Calculated properties

SiO2(101) surface (α-cristobalite) bearing 4.9 OH/nm² as single silanols, reaction O-H* + SiMe3Cl → O-SiMe2Cl* + CH4 (first ligand exchange), slab model with a 1.63 nm² lateral cell; ωB97M-V//r²SCAN+rVV10 with a CCSD(T) cluster correction (remark: not checked against measurements; other bonds change too); energy of reaction between isolated reactants and isolated products: -1.56 eV; product-complex energy relative to the separated reactants (products adsorbed, not yet desorbed): -1.68 eV; desorption energy E_des (gaseous product): 0.11 eV
reaction CH3* → CH2* + H* on Al/Ni-terminated NiAl(110) precovered with 5.3 CH3 per nm², slab area 0.94 × 10⁻¹⁴ cm² per cell; rev-vdW-DF2 (remark: not checked against measurements); ΔE_r (each adsorbed species calculated separately): 0.27 eV
reaction Co(iPr-amd)* → Co* + iPr-amd* on Al/Co-terminated CoAl(110), iPr-amd: N,N'-diisopropylacetamidinate; rev-vdW-DF2 (remark: this method puts whole depositions too far uphill; the program warned about an electronic state); ΔE_r (each adsorbed species calculated separately): -0.01 eV
Si0.5Ge0.5(100)-(2×1), with one H on each dimer atom, etch step (*Si)SiH3 + *Ge-H → *Si + *Ge + SiH4(g) (SiH4 leaving, with a neighbour's H; once the site has reacted with 2 H2), at the Si that starts bonded to H at 1.48, H at 1.48, H at 1.49 and Si at 2.35 Å, whose 2.35 Å bond breaks, 1.22 nm² cell; HSE06-D3(BJ)//r²SCAN+rVV10 with a ωB97M-V cluster correction (remark: r2SCAN+rVV10 missed its lab check on desorption; may include the relief of strain in an etched pit; one random arrangement of the alloy); reaction energy ΔE with the products at infinite separation: 1.77 eV; desorption energy E_des of the volatile product: 0.32 eV
H/Si(001)-(2×1) with rebonded SB-type steps, reaction SiHSiH3(g) + H* → SiH2(SiH3)* (insertion in a surface bond) at a surface Si atom that is rebonded to a step, slab model with a 4.73 nm² lateral cell; HSE06-D3(BJ)//r²SCAN+rVV10 (remark: not checked against measurements; a structure isn't fully relaxed); product energy referenced to the separated reactants: -3.19 eV
a-SiOCN (11 at.% H, Si40O40N18C10H14 supercell), reaction Si-C + H2 → Si-H + H-C of one molecule with one Si-C bond, site selected for a low-lying product state, Si–C distance 1.98 Å, first shell of 3 O and 1 C for the attacked Si, 2 H and 2 Si for the leaving C, Si–C–neighbor angles 101°, 102°, 140°; r²SCAN+rVV10 (remark: this method missed its lab check on reaction energies; the glass is a bond-switching model); reaction energy relative to the gas-phase molecule and the pristine glass (negative = exothermic): -2.11 eV
reaction Rh(hfac)* → Rh(CF3C(O)CC(CF3)O)* + H* on Rh(111), hfac: hexafluoroacetylacetonate; rev-vdW-DF2 (remark: this method puts whole depositions too far uphill); ΔE_r (each adsorbed species calculated separately): -0.08 eV
reaction ring-C6* → chain-C6* on Si-terminated tetragonal MoSi2(112), chain-C6: a chain of bare carbon atoms, ring-C6: a ring of bare carbon atoms; optB88-vdW//rev-vdW-DF2 (remark: not checked against measurements; a pose that displaces a surface atom is lower); ΔE_r (each adsorbed species calculated separately): -2.11 eV
elementary step C2H5* + * → CH3* + CH2* on Ir(211); optB88-vdW//rev-vdW-DF2 (remark: not checked against measurements); ΔE_r (each adsorbed species calculated separately): -0.42 eV
Mo(HCl)(NH)Cl4* → Mo(NH)Cl4* + HCl* on the Mo/N-terminated β-Mo2N(001) surface; r²SCAN+rVV10//rev-vdW-DF2 (remark: this method puts whole depositions too far uphill; may include the slab's own magnetism); ΔE_r (each adsorbed species calculated separately): -1.27 eV
B–F bond cleavage in adsorbed BF on W(110), leaving B* and F*; optB88-vdW//rev-vdW-DF2 (remark: not checked against measurements); ΔE_r (each adsorbed species calculated separately): 0.42 eV
N2H4* → NH2NH* + H* on ethylbenzene-precovered Ru(0001) (1.3 molecules/nm²), 1.59 nm² cell, PhEt: ethylbenzene; rev-vdW-DF2 (remark: not checked against measurements); ΔE_r (each adsorbed species calculated separately): -0.78 eV
pristine TiN(100), reaction Ru(EtCp)2 → C14H17Ru* + H* (by C-H scission, on the surface's metal atoms; Ru(EtCp)2 = bis(ethylcyclopentadienyl)ruthenium) at a full inhibitor layer of bis(dimethylamino)dimethylsilane (bound by SiMe2(NMe2)2 → SiC4H12N* + C2H6N*; 1.1 per nm²), 1.78 nm² of surface per supercell; r²SCAN+rVV10 (remark: not checked against measurements; other bonds change too); final-state energy with products adsorbed, relative to reactants at infinite separation: 0.50 eV
reaction Mo(N(CH3)2)* + H* → Mo* + HN(CH3)2* on Mo(321); r²SCAN+rVV10//rev-vdW-DF2 (remark: this method puts whole depositions too far uphill); ΔE_r (each adsorbed species calculated separately): 0.98 eV
CH2OH(ads) → HCHO(ads) + H(ads) on Al-terminated Al3Ta(110); RPBE//rev-vdW-DF2 (remark: not checked against measurements); ΔE_r (each adsorbed species calculated separately): 0.29 eV
*CHCC → *CH + *C2 on the Al-terminated (100) facet of RuAl; RPBE//rev-vdW-DF2 (remark: not checked against measurements); ΔE_r (each adsorbed species calculated separately): 1.07 eV
reaction Ta((CH3)3CN)(N(CH3)2)2* → Ta(N(CH3)2)2* + (CH3)3CN* on N-terminated ε-TaN(10-11); rev-vdW-DF2 (remark: this method puts whole depositions too far uphill); ΔE_r (each adsorbed species calculated separately): 0.00 eV
otherwise H-terminated Ge(110), reaction Ge2H6(g) → GeH3* + GeH3* (dissociative adsorption) at two bonded surface atoms (bare Ge and bare Ge), slab model with a 1.36 nm² lateral cell; HSE06-D3(BJ)//r²SCAN+rVV10 (remark: not checked against measurements; other bonds change too; the product isn't quite the equation's); product energy referenced to the separated reactants: -0.74 eV
bare monoclinic HfO2(001), etch step *OH + *OH → *O + H2O(g) (H2O forming from OH and a neighbouring OH; once the site has reacted with 2 HBr), 1.06 nm² cell; r²SCAN+rVV10 (remark: not checked against measurements; the initial surface may have a lower form; the surface is metastable, as it has a lower form); ΔE_rxn (to separated products): 1.90 eV
reaction Cu(hfac)(cod)* + H* → Cu(cod)* + Hhfac* on Al-terminated θ-CuAl2(001), Hhfac: hexafluoroacetylacetone (enol), cod: 1,5-cyclooctadiene, hfac: hexafluoroacetylacetonate; optB88-vdW//rev-vdW-DF2 (remark: this method puts whole depositions too far uphill; a bond is so stretched that an adsorbate may be little more than its pieces); ΔE_r (each adsorbed species calculated separately): -0.64 eV
otherwise clean Si(001)-2×1 with one P atom at the nearest like top-layer site not bonded to the site, reaction Cl* + H* → HCl(g) (recombinative desorption) at the two atoms of one dimer (Si-Cl and Si-H), slab model with a 2.36 nm² lateral cell; rev-vdW-DF2//r²SCAN+rVV10 (remark: not checked against measurements); reaction energy with products at infinite separation: 2.69 eV
bare Cu(111), reaction RuO4 → RuO3* + O* (dissociative adsorption), 0.88 nm² cell; RPBE//r²SCAN+rVV10 (remark: not checked against measurements; a structure isn't fully relaxed); product energy referenced to the separated reactants: -0.42 eV
SiBr3Cl(ads) → SiBr2Cl(ads) + Br(ads) on Si-terminated NbSi2(10-12); r²SCAN+rVV10//rev-vdW-DF2 (remark: not checked against measurements); ΔE_r (each adsorbed species calculated separately): -1.43 eV
the reaction Al(CH3CH(CH2)CH3)F* → AlF* + CH3CH(CH2)CH3* on Al/Rh-terminated RhAl(110); r²SCAN+rVV10//rev-vdW-DF2 (remark: this method puts whole depositions too far uphill); ΔE_r (each adsorbed species calculated separately): 0.09 eV
amorphous Si3N4 with surface densities of 4.3 NH2 and 4.3 NH per nm², reaction BuCCH → C6H9* + H* (by C-H scission, opening one of the surface's Si-N bonds; BuCCH = 1-hexyne), 1.16 nm² of surface per supercell; r²SCAN+rVV10 (remark: not checked against measurements; its edge-sharing tetrahedra may be unusually reactive; one patch of a glass that a learned potential made; the slab has a lower form); final-state energy with products adsorbed, relative to reactants at infinite separation: -0.55 eV
hydroxylated tetragonal SrTiO3(001), SrO-ended, with 3.3 OH that bridge two Sr and 3.3 lattice OH per nm², etch step HF(g) → F (on 2 Sr) + H (on 1 OH) (HF splitting its H-F bond, starting over Sr and O), 1.21 nm² cell; ωB97M-V//r²SCAN+rVV10 (remark: not checked against measurements; the surface is metastable, as it has a lower form); energy of reaction, separated reactants to product: -1.36 eV; relative energy of the most energetically favourable product found for the same dissociation (separated reactants taken as zero, bonding possibly unlike that in the equation): -1.84 eV
Nb(110) with 0.8 F per nm² on its terrace, etch step *NbOF + *F → NbOF2(g) (the Nb is an adatom, and takes F from the terrace), 1.23 nm² cell; RPBE//r²SCAN+rVV10 (remark: not checked against measurements; the open-shell product is less sure); ΔE_rxn (to separated products): 3.01 eV; desorption energy of the product molecule: 2.48 eV
MoCl5 + SiCl3 → MoCl4 + SiCl4 reaction with all species adsorbed on Si-terminated Mo3Si(110); rev-vdW-DF2 (remark: this method puts whole depositions too far uphill); ΔE_r (each adsorbed species calculated separately): 0.78 eV
amorphous Al2O3 with 7.2 OH per nm², reaction OH* + aniline → NHPh* + H2O, 1.11 nm² cell; HSE06-D3(BJ)//r²SCAN+rVV10 (remark: not checked against measurements; one patch of a glass that a learned potential made; the slab has a lower form); final-state energy with products adsorbed, relative to reactants at infinite separation: -0.44 eV; ΔE, separated reactants → separated products: 0.16 eV; desorption energy E_des of the gas-phase product: 0.60 eV
elementary step Al(C2H5)3* + IrCl(CO)3* → Al(C2H5)3Cl* + Ir(CO)3* on Al/Ir-terminated IrAl(110); r²SCAN+rVV10//rev-vdW-DF2 (remark: this method puts whole depositions too far uphill; a bond is so stretched that an adsorbate may be little more than its pieces); ΔE_r (each adsorbed species calculated separately): -0.45 eV
hydrogenated amorphous silicon carbide (SiC:H) with 42% H (modelled as Si40C44H60), reaction Si-Si + H2 → Si-H + H-Si of one molecule with one Si-Si bond, mean over 3 typical bonds; rev-vdW-DF2 on r²SCAN+rVV10 geometries (remark: the same calculation in r2SCAN+rVV10 missed its lab check on reaction energies; the glass is a bond-switching model); reaction energy relative to the gas-phase molecule and the pristine glass (negative = exothermic): 0.78 eV
CH2C(a) → CH2(a) + C(a), NiSi(111), Ni/Si termination; rev-vdW-DF2 (remark: not checked against measurements; the surface itself rearranges); ΔE_r (each adsorbed species calculated separately): 0.39 eV